Computed values

formula; system; functional; remark; E_seg relative to a substitutional site in bulk HfO2 (negative if bound) [eV]
Zr substitution for Hf at the (101) twin boundary in m-HfO2; substituting on the most open Hf site, charge 0, one solute atom per 0.82 nm²; r²SCAN; not checked against measurements; -0.05